HISS run on YRhPdIn (F-43m), neutral Pd monovacancy (VPd), 32 atoms per supercell finished: DOS near EF (about ±0.4 eV) = 0.477 states/eV per atom
rev-vdW-DF2 run on CaLaIr (Pnma), neutral Ir vacancy, 24-atom cell finished: DOS near EF (about ±0.4 eV) = 0.723 states/eV per atom
HSEsol run on Ti8GaC4 (I4/m) finished: DOS near EF (about ±0.4 eV) = 0.387 states/eV per atom
DFT-PBEsol run on CaYAgCu (F-43m), neutral Ca vacancy, 32-atom cell finished: DOS near EF (about ±0.4 eV) = 0.727 states/eV per atom
DFT-HSE06 run on Cu2Al3 (P-3m1), Sn-on-Al substitution (SnAl) (6-fold site), 1 out of 18 finished: DOS near EF (about ±0.4 eV) = 0.224 states/eV per atom
HISS run on LiBa5Nb4O15 (R-3m), neutral Nb interstitial, 25-atom cell finished: DOS near EF (about ±0.4 eV) = 0.236 states/eV per atom
HISS run on Mg2BiO4 (I41/amd) finished: DOS near EF (about ±0.4 eV) = 0.260 states/eV per atom
DFT (LDA) run on MgGa2 (I4/mmm), Zn-on-Mg substitution (ZnMg), 1 out of 9 finished: DOS near EF (about ±0.4 eV) = 0.382 states/eV per atom
HSE12s run on TiAl3 (I4/mmm) finished: DOS near EF (about ±0.4 eV) = 0.295 states/eV per atom
DFT (LDA) run on L21 VNi2Al finished: DOS near EF (about ±0.4 eV) = 1.083 states/eV per atom
DFT-HSE06 run on Mo2C (P-31m) finished: DOS near EF (about ±0.4 eV) = 0.542 states/eV per atom
optB88-vdW run on PtPd4InGe (P4/mmm), Ag substituting for Pt, 1 in 4 finished: DOS near EF (about ±0.4 eV) = 0.335 states/eV per atom